Task: estimate the BEEF-vdW result for the (101) surface plane of Zr2Nb2Pd [I4/mmm] (6.5 Å thick).
Answer: density of states within about 0.2 eV of the Fermi energy 1.326 states/eV per atom

Q: What does r²SCAN give for the (001) surface plane of ScSi (scandium monosilicide) [Pnma] (5.3 Å thick)?
A: The density of states within about 0.2 eV of the Fermi energy is 1.090 states/eV per atom.

Q: What does HSE06 give for BaSrBiF2 [I4mm]?
A: The density of states within about 0.2 eV of the Fermi energy is 0.134 states/eV per atom.

Task: estimate the HSE06 result for the (11-20) surface of FeCo3Ni2 [P3m1] (4.9 Å film).
Answer: density of states within about 0.2 eV of the Fermi energy 0.200 states/eV per atom, near-EF spin polarization 5.25 % and maximum spin magnetic moment on a single atom 3.353 μ_B

Task: estimate the HSE06 result for the (0001) surface plane of Pt3Te8 [R-3] (10.8 Å thick).
Answer: density of states within about 0.2 eV of the Fermi energy 0.323 states/eV per atom

Task: estimate the PBEsol result for the (010) surface plane of MnOF2 [P21/c] (12.3 Å thick).
Answer: density of states within about 0.2 eV of the Fermi energy 0.233 states/eV per atom, near-EF spin polarization 100 % and maximum spin magnetic moment on a single atom 3.562 μ_B

Task: estimate the HSE06 result for the (100) surface plane of Nb2CuSi2 [Immm] (12.8 Å thick).
Answer: density of states within about 0.2 eV of the Fermi energy 0.303 states/eV per atom

Q: What does LDA give for the (10-11) surface plane of Sr4S3 [R-3m] (10.9 Å thick)?
A: The density of states within about 0.2 eV of the Fermi energy is 0.378 states/eV per atom.

Task: estimate the r2SCAN+SOC result for the (110) surface of fluorite-type PtSn2 [Fm-3m] (11.4 Å film).
Answer: density of states within about 0.2 eV of the Fermi energy 0.402 states/eV per atom

Task: estimate the HSE06 result for the (001) surface plane of Ti3VO8 [Immm] (9.7 Å thick).
Answer: density of states within about 0.2 eV of the Fermi energy 0.109 states/eV per atom, near-EF spin polarization 100 % and maximum spin magnetic moment on a single atom 1.569 μ_B

Q: What does PBEsol give for a (10-10)-cut slab of Pd6InBi2 (thickness ≈ 13 Å, indices referred to the ordered cell, Zn substituted for the outermost Pd)?
A: The density of states within about 0.2 eV of the Fermi energy is 0.380 states/eV per atom.

Task: estimate the PBEsol result for Hf4TaN4 [I4/m].
Answer: density of states within about 0.2 eV of the Fermi energy 0.293 states/eV per atom, G_Hill 155.6 GPa, Young's modulus (Voigt–Reuss–Hill average) 390.0 GPa, second-order elastic constant C11 514.3 GPa, second-order elastic constant C12 185.9 GPa and second-order elastic constant C13 111.7 GPa

Task: estimate the HSE06 result for BaAuO2 [P63/mmc] (remark: doubtful: a missing or small moment may come from starting with too little spin, or none).
Answer: density of states within about 0.2 eV of the Fermi energy 1.433 states/eV per atom

Task: estimate the SOGGA result for the (110) surface plane of Mn2FeGa [Fm-3m] (4.1 Å thick).
Answer: density of states within about 0.2 eV of the Fermi energy 1.077 states/eV per atom, near-EF spin polarization -18.97 % and maximum spin magnetic moment on a single atom 3.102 μ_B

Q: What does PBEsol give for the (110) surface plane of Ta4WMo5 [P4/mmm] (4.5 Å thick)?
A: The density of states within about 0.2 eV of the Fermi energy is 1.355 states/eV per atom.

Task: estimate the r²SCAN result for the (0001) surface plane of Ca3Mg4 [P63/m] (5.4 Å thick) (remark: doubtful).
Answer: density of states within about 0.2 eV of the Fermi energy 1.240 states/eV per atom

Task: estimate the HSE06 result for a (001) film of TiZnBi (about 14 Å thick ({001} on the underlying tetragonal axes)).
Answer: density of states within about 0.2 eV of the Fermi energy 0.436 states/eV per atom

Q: What does rev-vdW-DF2 give for the (001) surface plane of VW4Si10 [Fmmm] (11.3 Å thick)?
A: The density of states within about 0.2 eV of the Fermi energy is 0.504 states/eV per atom.

Task: estimate the AM05 result for CaNiIn2 [Cmcm].
Answer: density of states within about 0.2 eV of the Fermi energy 0.466 states/eV per atom

Q: What does PBEsol give for the (001) surface of GdTiO3 [Pnma] (5.3 Å film)?
A: The density of states within about 0.2 eV of the Fermi energy is 0.521 states/eV per atom, the near-EF spin polarization is -52.72 % and the maximum spin magnetic moment on a single atom is 6.715 μ_B.

Task: estimate the r2SCAN+rVV10 result for the (100) surface of α-Sr2VO4 [I4/mmm] (5.7 Å film).
Answer: density of states within about 0.2 eV of the Fermi energy 0.111 states/eV per atom, near-EF spin polarization 99.43 % and maximum spin magnetic moment on a single atom 1.277 μ_B

Q: What does r²SCAN give for the (110) surface plane of Mg2AuSn [P4/mmm] (9.2 Å thick) (remark: doubtful)?
A: The density of states within about 0.2 eV of the Fermi energy is 0.379 states/eV per atom.

Task: estimate the AM05 result for the (010) surface plane of SrAu2AgGe [Imm2] (9.0 Å thick).
Answer: density of states within about 0.2 eV of the Fermi energy 0.409 states/eV per atom

Q: What does HSE06 give for a (110)-cut slab of Hf5In3 (slab thickness ca. 11 Å, Miller indices {100} in the underlying cubic lattice, Sn substitution at the outermost In positions)?
A: The density of states within about 0.2 eV of the Fermi energy is 0.656 states/eV per atom.

Task: estimate the PBEsol result for the (100) surface plane of Ni5Ga2Sb [I4/mmm] (7.5 Å thick) (remark: doubtful: the average over energy may be far from the value at the Fermi level itself, and can even change the other way).
Answer: density of states within about 0.2 eV of the Fermi energy 0.642 states/eV per atom

Q: What does rev-vdW-DF2 give for Hf3S2SeTe3 [Cm]?
A: The density of states within about 0.2 eV of the Fermi energy is 0.144 states/eV per atom.

Task: estimate the PBEsol result for a (11-20) film of MgYAu4Zn2 (about 9 Å thick, with Cd for the outermost Au).
Answer: density of states within about 0.2 eV of the Fermi energy 0.389 states/eV per atom

Task: estimate the rVV10 result for ZrSn2SSe5 [Cm].
Answer: density of states within about 0.2 eV of the Fermi energy 0.156 states/eV per atom

Task: estimate the EV93 result for the (10-10) surface plane of IrZnGa [P-62m] (20.5 Å thick).
Answer: density of states within about 0.2 eV of the Fermi energy 0.396 states/eV per atom

Task: estimate the r²SCAN result for the (110) surface plane of MoIr3Al2 [P4/mmm] (10.2 Å thick).
Answer: density of states within about 0.2 eV of the Fermi energy 0.582 states/eV per atom

Task: estimate the PBEsol result for the (10-10) surface of Pt3Cu2 [P-3m1] (9.4 Å film).
Answer: density of states within about 0.2 eV of the Fermi energy 0.980 states/eV per atom

Q: What does MGGAC give for the (111) surface plane of Ca8Rh [Fm-3m] (12.7 Å thick) (remark: doubtful)?
A: The density of states within about 0.2 eV of the Fermi energy is 0.826 states/eV per atom.